Q: What does r2SCAN give for K on Ta's site in amorphous Ta50C25N25 (mean over sites) (remark: not checked against measurements; a learned potential made the glass; some hops end in hardly any well; only 1 site gave a value; sites were chosen for an easy hop of the host's atom)?
A: The migration barrier into a neighboring Ta vacancy is 0.45 eV.